Computed values

Hf₄FeNiAs₂ [Pm]
functional: PBEsol+DMFT
calculated band gap E_g: 0.00 eV

W₃Te₄, (101̄1)-oriented film, around 14 Å in thickness
functional: DFT-PBEsol
calculated band gap E_g: 0.00 eV

W₂MoGe₂Si₄ [I4mm]
functional: r2SCAN+SOC
calculated band gap E_g: 0.00 eV

CuHfP2 [P4/nmm]
functional: N12
calculated band gap E_g: 0.00 eV

RuAs₃ [P1̄], (0 0 1) facet, film thickness 19.3 Å
functional: hybrid DFT (HSE06)
calculated band gap E_g: 0.00 eV

BaMn₂Ge₂ [I4/mmm], (1 0 1) facet, film thickness 11.5 Å
functional: hybrid DFT (HSE06)
calculated band gap E_g: 0.00 eV

HfZrS₂Se₂ [Pm], 2D form, 2L
functional: HSE06+D3(BJ)
calculated band gap E_g: 1.41 eV

Co₅RuNi₆Cu₃ [P31m]
functional: DFT (r2SCAN)
calculated band gap E_g: 0.00 eV

SrTe₂ [I4/mcm], (1 0 0) facet, film thickness 13.8 Å
functional: N12-SX
calculated band gap E_g: 1.53 eV

Sr₆InAl [I4/mmm], (1 0 0) facet, film thickness 5.7 Å
functional: hybrid DFT (HSE06)
calculated band gap E_g: 0.00 eV

Ti₄MnFe₂Pd [P4/mmm]
functional: BEEF-vdW
calculated band gap E_g: 0.00 eV

La₃IrNi₂Sn₃ [P6̄2m], (101̄0) facet, film thickness 19.2 Å
functional: DFT (r2SCAN)
calculated band gap E_g: 0.00 eV

Mn₂CoAl [P4mm], (1 1 0) facet, film thickness 8.0 Å
functional: hybrid DFT (HSE06)
calculated band gap E_g: 0.00 eV

Ga₃N₂P [Cmc2₁]
functional: DFT (LDA)
calculated band gap E_g: 1.85 eV

BaMg₂Ag₂Ga₂ [R3̄m], (101̄1) facet, film thickness 7.8 Å
functional: hybrid DFT (HSE06)
calculated band gap E_g: 0.00 eV

Heusler ScCu₂Ga, (1 1 0) facet, film thickness 8.6 Å
functional: hybrid DFT (HSE06)
calculated band gap E_g: 0.00 eV

NiSn₄ [P4/nbm], (1 0 0) facet, film thickness 9.4 Å
functional: DFT-PBEsol
calculated band gap E_g: 0.00 eV

RuNbO4 [P-421m]
functional: HISS
calculated band gap E_g: 0.00 eV

Y₂Ni₂Al₃Ga [Cm]
functional: hybrid DFT (HSE06)
calculated band gap E_g: 0.00 eV

Co₂GaAl, (110)-oriented film, around 8 angstroms thick, outermost aluminum swapped out for manganese
functional: DFT-PBEsol
calculated band gap E_g: 0.00 eV

SrCrMn₂F₈ [Cmmm], (1 0 0) facet, film thickness 10.5 Å
functional: HSEsol
remark: not the ground state
calculated band gap E_g: 2.25 eV

BaLaSi₂ [Cmcm]
functional: DFT (r2SCAN)
calculated band gap E_g: 0.00 eV

SrZnGa₂ [Cmcm], (0 0 1) facet, film thickness 10.1 Å
functional: optPBE-vdW
calculated band gap E_g: 0.00 eV

BaAu₂AgGa [I4̄m2], (1 0 0) facet, film thickness 4.4 Å
functional: hybrid DFT (HSE06)
calculated band gap E_g: 0.00 eV